DFT results

According to r2SCAN with semicore states, an In atom (bonded to 6 O at 2.12 to 2.26 Å) in amorphous In-Ga mixed oxide with a molar In-to-Ga ratio of 1:5 (pristine, quenched model 7) (remark: such values missed their lab check, which had only other elements; a learned potential made the glass) has a C_Q(¹¹⁵In) of -134 MHz.

At the HSE06 on r2SCAN geometries level, an O atom (bonded to 1 Ga and 2 Zn; to 2 Ga and 2 Zn without the defect; 2.97 Å from the defect) at an O vacancy (charge 0; the missing O was bonded to 2 Ga and 1 Zn; nearest metals Zn at 1.5 Å, Ga at 1.6 Å, Ga at 2.5 Å, Zn at 3.0 Å and Ga at 3.3 Å) in amorphous Ga-Zn mixed oxide with a molar Ga-to-Zn ratio of 1:1 (remark: such values missed their lab check; a learned potential made the glass) shows a C_Q (e²qQ/h) of ¹⁷O of -3.14 MHz.

At the r2SCAN on HSE06 geometries level, a substitutional beryllium atom (Be_Si) in c-elemental silicon (charge -1, spin 1/2, about Cs symmetry, nucleus: Si with 4 Si at 2.36 to 2.37 Å, 5.8 Å from the atom with the most spin) (remark: probably depends on the cell's size) shows a net spin within the atom's Voronoi cell of 0.025 electrons.

At the r²SCAN level, Mg diffusion along the Σ5 (001) twist GB in fcc Cu (remark: this method missed its lab check) shows a ΔE_seg (reference: most stable solute site in bulk Cu, negative = segregation favored) of -0.47 eV.

At the r²SCAN level, the C interstitial near the Al2O3/4H-SiC(0001) interface (interface 2, 4H-SiC (000-1) (C face)/amorphous Al2O3, d = 4.4 Å into the Al2O3, in the +2 charge state bonded to 1 Al + 2 O, in the -2 charge state to 3 Al + 1 O) (remark: one site in one model; the glass itself may hold the carrier; includes a wider rearrangement of the stack; the defect moves or rebonds away from this site; the same calculation in HSE06 missed its lab check) shows a -1/-2 CTL referenced to the 4H-SiC VBM of 1.95 eV.

According to r²SCAN, arsenic on the oxygen site (As_O) in bixbyite diindium trioxide (spin-polarized, total moment 0 μB at charge state +3 and 1 μB at charge state +2, not the lowest-energy structure but a metastable one at charge state +3) (remark: it has rearranged away from the named sites; a lower electronic state was found; one charge is never the lowest (negative U); one vibration describes it poorly; from an extrapolated curve; such barriers missed their lab check, and real ones can be far lower) has a classical barrier for electron capture at charge state +3 (configuration-coordinate diagram) of 0.46 eV and an activation barrier for capture of an electron at charge +3, Marcus model of 0.22 eV.

According to r2SCAN molecular dynamics, the recoil ejection of HfF5 from the surface of rearranged form of amorphous HfO2 with F, then modified (added HF: 6.7 per nm²) (collective kick of the HfF5 unit (shared ligands in) along the surface normal, outward, 2 Hf–F and 3 F–Hf bonds to the surface, Hf at −1.62 Å relative to the highest atom, 1.19 nm² cell, 0 K, one 12.83 eV trajectory) (remark: may be off, as the trajectory didn't conserve energy well; a learned potential made the glass) has an outward z-displacement of HfF5 at time 148.3 fs of 3.51 Å, an outward z-displacement of HfF5 at time 172.3 fs of 4.00 Å, an outward z-displacement of HfF5 at time 197.8 fs of 4.52 Å, an outward z-displacement of HfF5 at time 223.3 fs of 5.03 Å, an outward z-displacement of HfF5 at time 248.8 fs of 5.53 Å and an outward z-displacement of HfF5 at time 274.3 fs of 6.02 Å.

According to DD-r2SCAN, a gallium–zinc defect pair (Ga_Zn–Zn_Ga) in indium gallium zinc oxide in No. 10 (ordered cation arrangement, net magnetization 1 μB (q = +1), 0 μB (q = 0), local-minimum rather than ground-state structure for q = 0) (remark: the carrier changes its orbital on the way; from an extrapolated curve; such barriers missed their lab check, and real ones can be far lower) has a hole capture barrier Eb (classical, CCD, initial charge state q = 0) of 0.00 eV.

According to HSE, a technetium atom occupying a gallium lattice site in wurtzite GaN in No. 186 (charge +2, spin 1, about C3v symmetry, nucleus: N with 1 Tc at 1.92 Å and 3 Ga at 2.03 Å, 1.92 Å from the atom with the most spin) has an a_iso(¹⁴N) of -0.91 MHz, a dipolar hyperfine coupling T of ¹⁴N (A∥ = A_iso + 2T) of -1.76 MHz, a ¹⁴N nuclear quadrupole coupling constant of 0.72 MHz, a quadrupolar asymmetry parameter ηQ of 0.00, a net spin within the atom's Voronoi cell of 0.096 electrons and an atomic p spin population ρp (PAW sphere) of 0.046 electrons.

According to DD-PBE0 + transition-state theory with r2SCAN prefactors, oxygen vacancy in amorphous gallium–zinc oxide (Ga:Zn atomic ratio 1:5) (site-averaged) (remark: a learned potential made the glass; not checked against measurements; in r2SCAN it would probably ionise first at most sites; a larger cell would probably lower r2SCAN's barrier at most sites) has a log10 of the vacancy hop rate (s⁻¹), lowest-barrier hop, charge state 0, 100 °C of -9.5, a log10 of the vacancy hop rate (s⁻¹), lowest-barrier hop, charge state 0, 250 °C of -2.8 and a log10 of the vacancy hop rate (s⁻¹), lowest-barrier hop, charge state 0, 400 °C of 0.9.

According to r2SCAN-D4//rev-vdW-DF2, solid Fe(C10H16NO)(C5H5) (C10H16NO has SMILES CC([c-]1ccc(CO)c1)N(C)C) (crystalline molecular solid of P212121 symmetry, 4 formula units per primitive unit cell) (remark: the same calculation in rev-vdW-DF2 missed its lab check on differences between like compounds) has a static sublimation energy without vibrational contributions of 130.3 kJ mol⁻¹, a Δ_subH at 298 K (approximated by static Δ_subE − 2RT) of 125.3 kJ mol⁻¹ and a D4 dispersion correction to the static sublimation energy of 66.7 kJ mol⁻¹.

According to PBEsol + Kubo-Greenwood, amorphous Ru72Al18C10 (melt-quenched, atoms at rest) (remark: the same calculation in r2SCAN missed its lab check on glasses; some light atoms bonded to each other; a learned potential made the glass) has a resistivity at 0 K of 131 μΩ cm.

According to RPBE//rev-vdW-DF2, CH3CH(CH3)OH* on Ir(111) bearing 2.5 pre-adsorbed N,N′-dimethylacetamidinate (Me-amd) ligands per nm² (1.61 nm² cell, Me-amd: N,N'-dimethylacetamidinate) (remark: the same calculation in rev-vdW-DF2 missed its lab check on clean surfaces) has an adsorption energy E_ads (negative = bound) of 0.34 eV.

According to PBEsol on HSE06 geometries, Au on Zr's site in monoclinic ZrO2 in P21/c (charge -2, spin 1/2, about C1 symmetry, nucleus: O with 2 Zr at 2.00 to 2.09 Å and 1 Au at 2.08 Å, 2.08 Å from the atom with the most spin) has a ¹⁷O isotropic hyperfine coupling constant of -60.2 MHz, a ¹⁷O anisotropic hfi parameter (A∥ − a)/2 of -17.3 MHz, a quadrupolar coupling constant χ of oxygen-17 of -3.87 MHz and a net spin within the atom's Voronoi cell of 0.114 electrons.

According to PBEsol on r2SCAN geometries, an Co atom inserted into amorphous Ge2As3Se5 (averaged over the lowest-energy site in each cell) (remark: not checked against measurements; a learned potential made the glass; the guest binds to a flaw of the glass in some cells) has a (2+/+) thermodynamic transition level above the valence band edge of 0.23 eV, a (+/0) thermodynamic transition level above the valence band edge of 0.31 eV and a (0/-) thermodynamic transition level above the valence band edge of 0.93 eV.

At the LAK on r2SCAN geometries level, InAlP2 (P-4m2) with 3.12% of the P sites occupied by Si (6.8×10²⁰ cm⁻³) (chemically ordered alloy, periodic neutral impurities, r2SCAN lattice of the undoped host, spin-orbit coupling neglected) (remark: not checked against measurements) shows a doping-induced conduction band edge shift (aligned at the host cores) of 0.016 eV, a band-unfolding weight of the CBM state of 99 %, a Si share of the CB edge of 0.8 % and a spin splitting at the bottom of the conduction band (E_minority − E_majority) of 0.014 eV.

At the r²SCAN level, the antimony interstitial (Sb_i) in alpha-quartz germanium(IV) oxide (at the energy minimum of the migration path) (remark: a rival form or path lies close; not checked against measurements) shows a lowest principal value of the elastic dipole tensor for q = +3, EF = E_VBM (positive = expansive) of -0.1 eV, an intermediate principal component of the defect elastic dipole in charge state +3, Fermi energy at the valence-band maximum, positive for a defect that expands the host of 4.3 eV and a highest elastic dipole principal value for the defect with charge +3, Fermi level at the top of the valence band (expansion positive) of 12.5 eV.

According to r2SCAN+rVV10//rev-vdW-DF2, the reaction AlCpI2* → AlCpI* + I* on Al/Cu-terminated θ-CuAl2(101) (remark: the same calculation in rev-vdW-DF2 missed its lab check) has an ETS − EIS, with the adsorbed reactant as initial state of 0.00 eV and a TS energy vs. gas-phase reactant of -2.09 eV.

At the rev-vdW-DF2 level, the reaction N2H4* → NH2NH* + H* on Ru(0001) precovered with 2.9 TMM per nm² (1.02 nm² cell, tmm: trimethylenemethane) shows a transition-state N–H bond length for the bond being broken of 1.48 Å, an absolute value of the transition-state imaginary frequency, frozen slab of 1164 cm^-1, a Bader charge on the adsorbate in the transition state (net) of -0.21 e and a zero-point energy correction to the forward activation energy of -0.28 eV.

According to rev-vdW-DF2, (CH3)2NNH2 adsorbed on Rh(111) precovered with 1.9 (MeCp) per nm² (1.57 nm² cell) (remark: this method missed its lab check on clean surfaces; the clean surface's cell may differ in width) has an E_ads − E_ads(clean surface), positive if weaker of 0.46 eV.

At the r2SCAN ΔSCF level, a nitrogen–silicon defect pair (N_O–Si_La) in A-type lanthanum sesquioxide (charge -2, on the O site with 6 La at 2.73 Å, atom: O with 1 Si at 1.76 Å and 3 La at 2.51 to 2.71 Å, 1.8 Å from the defect) (remark: such values missed their lab check) shows an oxygen 1s core-electron binding energy minus its value at the same site in the defect-free lattice of 0.29 eV, an O 1s core-level shift with respect to the site-averaged pristine bulk value of 0.43 eV, an initial-state O 1s binding-energy shift with respect to the corresponding site in the pristine crystal of 0.20 eV and a final-state contribution to the O 1s core-level shift relative to the same site in the perfect crystal of 0.09 eV.

According to LAK on r2SCAN geometries, an O atom (bonded to 4 In; 3.99 Å from the defect) at interstitial H (charge +1; as a hydroxyl; nearest metals Zn at 2.4 Å, Ga at 2.5 Å, In at 2.7 Å, In at 2.7 Å and In at 3.0 Å) in non-crystalline In–Ga–Zn oxide with [In]:[Ga]:[Zn] = 5:1:6 (remark: such values missed their lab check; a learned potential made the glass; includes a lasting rearrangement of the glass) has a C_Q (e²qQ/h) of ¹⁷O of 1.79 MHz.

At the r2SCAN+rVV10 level, the band of the In-Cl stretch of Cl bonded to In (one mode per cell) at the reacting site after the step MoO2Cl2 → MoO2Cl* + Cl* on bare InP(110) surface (cell covering 1.5 square nanometres) (remark: the product may have lower forms) shows an average interatomic distance in the bonds that stretch of 2.377 Å and a Cartesian interatomic force constant along the bond of 9.6 eV/Å².

At the RPBE on r2SCAN+rVV10 geometries level, single Pb atom on freestanding monolayer 1H-MoS2 with a top-and-bottom S pair both substituted by O (remark: the same calculation in r2SCAN+rVV10 missed its lab check) shows a binding strength at the deepest site, measured from the isolated atom (positive if bound) of 0.60 eV, a transition-state energy for penetration relative to the free atom of 6.76 eV, a lowest-energy-site energy with respect to an adatom on the pristine monolayer of -0.01 eV and an energy difference between the penetration transition state and an adatom on the pristine sheet, positive if the transition state is higher of 7.35 eV.